DFT results

* tetragonal ordered In₀.₁₂₅Ga₀.₆₂₅Al₀.₂₅N [No. 119], +1% biaxial strain in the (001) plane: PBE0@PBE theoretical smallest direct gap 3.497 eV
* trigonal NbGaC₂ [No. 164]: PET-OMAD-S (machine-learned potential) elastic constant C44 68.63 GPa, Poisson's ratio (Hill average) 0.338, longitudinal speed of sound in a polycrystal 6.503 km/s, transverse speed of sound in a polycrystal 3.220 km/s, elastic Debye temperature 461.0 K